Calculated properties

Calculations on the reaction H2(g) + Cl* → H* + HCl(g) (exchange with a surface group; the two bonds swap partners) at a surface Si atom on chlorine-passivated silicon (111) surface (1.15 nm² cell) with rev-vdW-DF2//r²SCAN+rVV10 (remark: not checked against measurements; a higher saddle may lie on the way) yield an activation barrier (from the adsorbed state) of 2.19 eV, a transition-state energy (relative to the separated reactants) of 2.16 eV and a reverse barrier (from the adsorbed products) of 1.58 eV.
With r²SCAN+rVV10, we obtain for a slab model of the tetragonal Hf0.5Zr0.5O2 (112) surface (P42/nmc, free-standing, 8 cation layers) (indexed on a 3.6 × 3.6 × 5.2 Å cell, Hf and Zr in alternate planes, with 1 × (O replaced by NH) on each face per 37 Å² cell) (remark: not checked against measurements; it may have no barrier to the lower form; sensitive to the arrangement of H; only metastable) a magnitude of the difference between its faces' vacuum levels of 0.70 eV.
With transition-state theory on rev-vdW-DF2//r²SCAN+rVV10, we obtain for the reaction Mo(NtBu)2(NMe2)* + H2 → MoH(NtBu)2* + HNMe2 on methylated amorphous SiO2 (a model of SiOCH), with 2.8 Si-CH3 and 1.4 OH per nm², carrying the product of O-H* + Mo(NtBu)2(NMe2)2 → O-Mo(NtBu)2(NMe2)* + HNMe2 (1.45 nm² cell, gas at 10 Pa) (remark: not checked against measurements; one patch of a glass that a learned potential made; the reference surface relaxed to a lower form; the slab may have a lower form) a Arrhenius activation energy of the reaction from the adsorbed state (250 °C) of 1.33 eV, a log10 of the rate constant of the reaction from the adsorbed state in s⁻¹ (250 °C) of -2.2, a log10 of the reverse rate constant in s⁻¹ (250 °C) of 0.5, a Arrhenius activation energy of desorption of the gaseous product (250 °C) of 0.88 eV, a log10 of the rate constant of desorption of the gaseous product in s⁻¹ (250 °C) of 9.0 and a log10 of the reaction probability per collision (250 °C) of -15.5.
Calculations on a manganese atom occupying a germanium lattice site in rutile germanium oxide (in its lowest form at each charge) with DFT-HSE06 (remark: the supercell may bias an open shell's anisotropy; not checked against measurements) yield a lowest principal value of the elastic dipole (positive if it expands the crystal) (charge 0) of -1.1 eV, a middle principal value of the elastic dipole (positive if it expands the crystal) (charge 0) of -0.3 eV and a highest principal value of the elastic dipole (positive if it expands the crystal) (charge 0) of 0.1 eV.
Calculations on the reaction Si-O + HF → Si-F + H-O of one molecule with one Si-O bond in amorphous Si4O5N2 (at one 1.64 Å bond picked for a low transition state, with the attacked Si bonded to 3 O and 1 N, and the leaving O to 2 Si at an angle of 94° to the bond, in the product) with r²SCAN+rVV10 (remark: a learned potential made the glass) yield a distance from the attacked Si to the leaving O of 2.70 Å, a distance from the attacked Si to the molecule's F of 1.60 Å, a distance from the molecule's F to the transferred H of 2.56 Å and a distance from the leaving O to the transferred H of 0.97 Å.
Calculations on the silicon–vacancy complex (Si_Ga–Va_Ga) in indium gallium zinc oxide (InGaZnO4) (P2/m) (Ga and Zn ordered in rows, charge -1, spin 1/2, about C1 symmetry, nucleus: O with 2 Ga at 1.89 to 2.20 Å and 2 Zn at 1.98 to 1.99 Å, 2.55 Å from the atom with the most spin) with DD-PBE0 on HSE06 geometries (remark: this charge is never the stable one; the sign means little, as η is near 1) yield a quadrupole coupling eQVzz/h of ¹⁷O of 3.07 MHz.
Calculations on Ta(CO)3 surface species on an Al3Ta(110) slab with aluminum termination with rev-vdW-DF2 (remark: this method missed its lab check) yield a formation energy (against Ta(s), CH4(g), H2O(g) and H2(g)) of 4.50 eV.
Calculations on an interstitial tungsten atom in 4H-carborundum (4H polytype, charge +2, atom: W with 6 C at 2.09 to 2.42 Å and 6 Si at 2.24 to 2.66 Å, part of the defect) with PBEsol ΔSCF on r²SCAN geometries (remark: such values missed their lab check, which had only other elements) yield a core-level W 4f binding-energy shift (relative to interstitial W at charge 0) of 1.97 eV.
Calculations on surface decomposition of SiH2I2* to SiHI2* + H* on the Si termination of CoSi2(111) with harmonic transition-state theory on rev-vdW-DF2 (remark: this method missed its lab check on barriers; the saddle is mainly another motion than the bond's breaking) yield a log10 of the forward rate constant in s⁻¹ (200 °C) of 9.1, a log10 of the forward rate constant in s⁻¹ (300 °C) of 9.6, a log10 of the forward rate constant in s⁻¹ (400 °C) of 10.0, a log10 of the backward rate constant in s⁻¹ (300 °C, per site at unit coverages) of -0.5 and a log10 of the reaction probability per collision from the gas (300 °C) of -2.9.
Calculations on Nb(CH3O)4 surface species on a NbSi2(10-12) slab with silicon termination with r²SCAN+rVV10//rev-vdW-DF2 (remark: the same calculation in rev-vdW-DF2 missed its lab check; some starts fell apart, so it may be short-lived) yield a formation energy (against Nb(s), CH4(g), H2O(g) and H2(g)) of -0.16 eV.
With r²SCAN + Boltzmann transport with a constant mean free path, we obtain for Na3Hg2 (P42/mnm) (r2SCAN structure) (remark: not checked against measurements) a transverse orbital magnetoresistance Δρ/ρ (averaged over three axes, with field times mean free path at 100 T nm) of 5.7 %, a transverse orbital magnetoresistance Δρ/ρ (averaged over three axes, with field times mean free path at 1000 T nm) of 95 %, a longitudinal orbital magnetoresistance Δρ/ρ (averaged over three axes, with field times mean free path at 100 T nm) of 3.2 % and a longitudinal orbital magnetoresistance Δρ/ρ (averaged over three axes, with field times mean free path at 1000 T nm) of 34 %.
Calculations on (Mg, Si)-codoped w-Al0.67Sc0.33N with Mg on 8.33% and Si on 8.33% of cation sites (stress-free, one quasi-random Al24Sc16Si4Mg4N48 cell) with DFT-HSE06 yield a longitudinal sound speed along c at open circuit of 8.61 km/s.
With scalar-relativistic ωB97M-V, we obtain for a neutral Be atom interacting with a neutral Cd atom in vacuum (lowest electronic state found, head-on collision, by centre-of-mass energy) (remark: not checked against measurements) a distance of closest approach (at 1000 eV) of 0.3632 Å and a distance of closest approach (at 3000 eV) of 0.2258 Å.
With RPBE//rev-vdW-DF2, we obtain for the reaction Ta(N(CH3)2)2(NH)* → Ta(N(CH3)2)2N* + H* on N-terminated ε-TaN(10-11) an activation barrier from the adsorbed reactant of 0.91 eV.
Calculations on the reaction O-[C6H11]* + HfCl4 → O-HfCl3* + [C6H11]Cl at a full inhibitor layer of 3-hexyne (bound by hexyne + H* → C6H11*; 2.7 per nm²), less one molecule per cell, on amorphous MoO3 with 4.1 × 10¹⁴ OH/cm² (model of Mo native oxide) (1.46 nm² cell) with r²SCAN+rVV10 (remark: not checked against measurements; one patch of a glass that a learned potential made) yield a reaction energy (from the separated reactants to the adsorbed products) of 0.20 eV and a reaction energy (from the separated reactants to the separated products) of 0.74 eV.
Calculations on the gas-phase reaction HfCp2Cl2 + NH3 → HfCpCl2(NH2) + CpH with transition-state theory on r²SCAN-D4//PBE0-D3(BJ) (remark: not checked against measurements; the barrier from the reactants' complex may be much higher) yield a log10 of the rate per molecule in s⁻¹ under 100 Pa of the co-reactant (200 °C) of -9.5, a log10 of the rate per molecule in s⁻¹ under 100 Pa of the co-reactant (300 °C) of -7.4 and a log10 of the rate per molecule in s⁻¹ under 100 Pa of the co-reactant (400 °C) of -5.9.